O vacancy with 2 neighboring O replaced by 2 N, near the a-SiO2/a-InGaZnO4 interface, 0.3 Å into the amorphous SiO2 from interface 1 by TASK (remark: one site in one model; involves a charge at which two N have bonded as N2 or its anion; the defect moves or rebonds away from this site; includes a wider rearrangement of the stack; an unsure charge correction; the same calculation in HSE06 missed its lab check) => thermodynamic charge-state transition energy (+6/+4) measured from the valence band top of amorphous InGaZnO4 0.32 eV, thermodynamic charge-state transition energy (+4/0) measured from the valence band top of amorphous InGaZnO4 1.02 eV
Sb at the coincidence-site interface formed by joining Cu(111) to Ru(0001), one solute atom per 0.72 nm², matched at 13:12 surface cells, rotated by 16.1°, Ru strained by -2.7% and -2.7% by RPBE (remark: not checked against measurements; an idealized interface, with no sites tried inside the Ru) => E_seg at the most favorable segregation site, relative to a substitutional site in bulk Cu (negative if bound) -0.54 eV
amorphous phase of In-Ga-Zn-O with 1:2:1 cation stoichiometry, O atom (bonded to 2 Ga and 1 Zn at 1.85 to 1.96 Å), defect-free, quenched sample 8 by DFT-r2SCAN (remark: such values missed their lab check; a learned potential made the glass) => ¹⁷O quadrupolar coupling constant C_Q 5.55 MHz, electric field gradient asymmetry parameter 0.42
Al,Ta co-doped antipolar orthorhombic Pbca ZrO2 with 6.25% Al and 6.25% Ta on the cation sites, clamped to the polar phase's (001) plane at 0% biaxial strain, in its own lowest orientation, one quasi-random Zr28Al2Ta2O64 cell by DFT (LDA) (remark: not checked against measurements) => energy relative to the polar o-phase (Pca2_1) film 8.0 meV per formula unit
a-GaZnO (Ga:Zn = 1:2), O atom (bonded to 4 Zn; 2.48 Å from the defect) at an O vacancy (charge +2; the missing O was bonded to 4 Zn; nearest metals Zn at 1.9 Å, Zn at 2.1 Å, Zn at 2.4 Å, Zn at 3.0 Å and Zn at 3.3 Å) by DFT-r2SCAN (remark: not checked against measurements; a learned potential made the glass; without the cell's charged background, about 0.2 eV higher per unit of positive charge; with the core hole its sign may differ) => initial-state contribution to the O 1s binding energy shift from the average over O atoms in the defect-free film -0.05 eV, initial-state O 1s core-level binding energy shift relative to the same atom in the defect-free structure 0.36 eV
gaseous InPhCl2, name: dichloro(phenyl)indium by G0W0@ωB97X-D3(BJ)//ωB97X-D3(BJ) (remark: not checked against measurements) => negative of the energy of occupied level 2 relative to vacuum, counted from the highest, degenerate levels grouped 10.6 eV, negative of the energy of occupied level 3 relative to vacuum, counted from the highest, degenerate levels grouped 11.4 eV, negative of the energy of occupied level 4 relative to vacuum, counted from the highest, degenerate levels grouped 11.8 eV, negative of the energy of occupied level 5 relative to vacuum, counted from the highest, degenerate levels grouped 11.9 eV, negative of the energy of occupied level 6 relative to vacuum, counted from the highest, degenerate levels grouped 12.3 eV, negative of the energy of occupied level 7 relative to vacuum, counted from the highest, degenerate levels grouped 12.7 eV
α-cristobalite SiO2(101) with 4.9 single silanols per nm², band of the Si-O stretch of OH bonded to Hf and Si (one mode per cell) at the reacting site after the step O-H* + Hf(NEtMe)4 → O-Hf(NEtMe)3* + HNEtMe, 1.6 nm² cell by rev-vdW-DF2 (remark: not checked against measurements; the product may have lower forms) => IR intensity per cell with the field normal to the surface 37 km/mol
a-InGaO (In:Ga = 1:5), O atom (neighbours Ga at 1.83 Å (which has 4 O), Ga at 1.89 Å (4 O), Ga at 2.14 Å (5 O); 1.45 Å from the defect) at an O vacancy (charge +2; the missing O was bonded to 1 In and 2 Ga; nearest metals Ga at 1.7 Å, Ga at 2.3 Å, In at 2.5 Å, Ga at 3.0 Å and Ga at 3.2 Å) by r2SCAN with half a core hole (remark: such values missed their lab check; a learned potential made the glass) => shift in the O K-edge absorption threshold with respect to the same atom without the defect -0.40 eV, E_centroid(with defect) − E_centroid(without defect) for the same atom's O K-edge absorption -0.49 eV
a Si dangling bond (backed by three O) near the interface of SiO2 on Si0.5Ge0.5(001) strained to Si, 3.6 Å into the amorphous SiO2 from interface 2, total charge 0, reaction: Si-H + H2O → Si-OH + H2 by DFT-r2SCAN (remark: one path at one site in one model; an end point may not be fully relaxed; the products have a lower arrangement; not checked against measurements) => reverse barrier 2.00 eV, ΔE = E_final − E_initial -0.49 eV
short-circuited Mo(110)/HfO2(001)/Mo(110) capacitor with a polar Pca2_1 film, 8 cation planes thick, bcc Mo strained to fit the film, abrupt single-domain model, polarization counted from cubic fluorite, with 1 O removed for each outermost cation at its top interface, polarized toward the top interface by RPBE on r2SCAN+rVV10 geometries (remark: not checked against measurements) => out-of-plane internal field E_int in the film (positive if parallel to the polarization) -5.6 MV/cm
W substituting for Ni at the coincidence interface of NiAl(110) with N-terminated wurtzite AlN(000-1), most stable site, one solute atom per 0.93 nm², matched at 8:11 surface cells, rotated by 12.4°, AlN strained by 3.7% and -2.7% by DFT-r2SCAN (remark: an idealized interface, with no sites tried inside the AlN) => distance from the W solute to the nearest Ni atom 2.40 Å, distance from the W solute to the nearest Al atom 2.62 Å, Bader charge of the tungsten solute 0.05 e, Voronoi volume of the W solute 12.3 Å^3
interstitial H in amorphous In-W oxide (In:W = 14:1) by DFT-HSE06 (remark: a learned potential made the glass; not checked against measurements; some of its traps are shallow in r2SCAN, and may ionise in a larger cell) => standard deviation over sites of the energy difference ΔE (hydroxyl adjacent to two trapped electrons minus hydride) at charge -1 0.36 eV
RhCl3 adsorbed on Si-terminated MnP-type RhSi(011) (axes b < a < c) precovered with 15.2 H per nm², 1.58 nm² cell by optB88-vdW//rev-vdW-DF2 (remark: the same calculation in rev-vdW-DF2 missed its lab check on clean surfaces; an adsorbed state may be short-lived; it may split as it lands) => change in adsorption energy relative to the clean surface (positive = weaker binding) 1.31 eV
gas-phase ligand exchange MoO2(acac)2 + BH3 → MoH(O)2(acac) + BH2OC(CH3)(CHC(CH3)(O)), acac: acetylacetonate by transition-state theory with Eckart tunneling on ωB97M-V//ωB97X-D3(BJ) (ωB97X-V for some structures) (remark: not checked against measurements; overstated, as the saddle lies below the reactants) => log₁₀ of the rate coefficient in cm³ molecule⁻¹ s⁻¹ at 100 °C in the high-pressure limit -12.5, log₁₀ of the rate coefficient in cm³ molecule⁻¹ s⁻¹ at 200 °C in the high-pressure limit -12.9, log₁₀ of the rate coefficient in cm³ molecule⁻¹ s⁻¹ at 300 °C in the high-pressure limit -13.1, log₁₀ of the rate coefficient in cm³ molecule⁻¹ s⁻¹ at 400 °C in the high-pressure limit -13.2
β-ZrF4(100) bearing one additional ZrF4 unit, reaction Zr* + 4 F* + 2 CH3CN(g) → ZrF4(CH3CN)2(g) at the added Zr atom (originally bonded to 6 F), 1.54 nm² cell by r2SCAN+rVV10 (remark: not checked against measurements) => overall reaction energy per atom removed 0.73 eV
HfF4 (amorphous), reaction Hf* + 4 F* + 4 HNMe2(g) → Hf vacancy + Hf(NMe2)4(g) + 4 HF(g) at a top Hf atom (originally bonded to 6 F), 1.39 nm² cell by RPBE//r2SCAN+rVV10 (remark: r2SCAN+rVV10 missed its lab check on which materials etch; one site of one small amorphous model) => overall reaction energy per atom removed 5.92 eV